DFT results

Within PBEsol ΔSCF on r2SCAN+rVV10 geometries, a surface W atom (bonded to H and 10 W, and to C of the adsorbate; level with the adsorbate-free surface's top heavy atom) beside reacted SiH(NMe2)3 (split into C6H18N3Si (on W) and H (on W)) on clean (110) surface of tungsten (adsorbed at an areal density of 0.88/nm²) (remark: its lab check passed, but had no case like this; other products may be lower) is found to have a W 4f7/2 BE (vs. EF, one-point calibration to experiment) of 31.33 eV and a W 4f7/2 core-level shift with respect to the substrate line of -0.06 eV.